First-principles data

[PBEsol] (101)-oriented alpha-cristobalite SiO2 with 4.9 Q3 Si-OH surface sites per nm², band of the Si-O stretch of OH bonded to Si (the lower in wavenumber of 2 such; one mode per cell) at the reacting site after the step O-H* + Hf(MeCp)2Me(OMe) → O-Hf(MeCp)2(OMe)* + CH4, simulation cell of 1.6 nm² (remark: not checked against measurements; another conformer than in r2SCAN+rVV10; the product may have lower forms): infrared intensity (per cell, field normal to the surface) = 71 km/mol